Calculations on EuO4N (space group Aem2) with r2SCAN+rVV10 (remark: the magnetic order is undecided) yield a magnetic moment of 1.00 μB/atom. Calculations on Ga2Sr3As4 (space group C2/c) with r2SCAN+rVV10 yield a density of 4.85 g/cm³, an energy above competing phases of -8 meV/atom and a cohesive energy of 3.74 eV/atom. In the lab, it shows a density of 4.847 g/cm³ (single crystal, 200 K, calculated from X-ray cell). Calculations on a (3 1 0)-oriented Sn7Co3 surface (space group Im-3m) (non-spin-polarized) with r2SCAN yield a surface energy of 0.63 J/m2. With r2SCAN+U, we obtain for V_O^{0} in NiLaB3O7 (space group Cmme) a change of the net moment by a vacancy of 0.00 μB. Calculations on Al2Si2O7 (space group C2/c) with G₀W₀@r2SCAN yield a theoretical excess of the least direct gap over the band gap by G0W0 with spin-orbit coupling of 0.00 eV. Calculations on CdBeGe2P4 (space group I-42m) with r2SCAN yield a formation energy of -0.20 eV/atom. Calculations on V_N^{0} in Al2InN3 (space group Cmc2_1) with r2SCAN (remark: unsure) yield a change of the net moment by a vacancy of 0.00 μB. With r2SCAN+rVV10, we obtain for CdLuCsTe3 (space group Cmcm) a density of 6.16 g/cm³, an energy above competing phases of -13 meV/atom and a cohesive energy of 3.61 eV/atom. Experiment gives it a density of 6.106 g/cm³ (orthorhombic, X-ray density). Calculations on a (2 2 -1)-oriented Ta11ZrSi24 surface (space group C2) with r2SCAN yield a surface energy of 2.25 J/m2. With LDA, we obtain for Nb3Te4 (space group P6_3/m) a formation energy of -0.50 eV/atom. With r2SCAN+rVV10, we obtain for Nb6TlSe8 (space group P-3) a formation energy of -0.99 eV/atom. Calculations on a (1 1 0)-oriented Zr4ScTe4 surface (space group I4/m) with r2SCAN+rVV10 yield a surface energy of 0.71 J/m2.